Within r2SCAN+D3(BJ)-ATM, LiTiIrSi [F$\bar{4}$3m] is found to have a highest zone-centre vibration of the computed cell of 491.2 cm⁻¹.

TiBr2 [R3m] (on the lattice of TiCl2) was studied in HSE06+D3, where its calculated smallest direct gap equals 1.749 eV.

Cd$_{2}$Si$_{2}$PSbAs$_{2}$ [C2] was studied in PET-MAD-S 1.6 (machine-learned potential), where its volume equals 24.7 Å³/atom.

Within PBEsol, YHfIrZn [F$\bar{4}$3m] is found to have a formation energy of -0.50 eV/atom.